DFT results

We ran ωB97X-D3(BJ) on the formation of Mo(SiCl₂I)I₃ from MoI₄ and SiCl₂ via gas-phase insertion (remark: the bond is only partly broken in the product) and found that its Hirshfeld charge on the Mo in the product is 0.26 e and its Hirshfeld charge on the Si in the product is 0.17 e.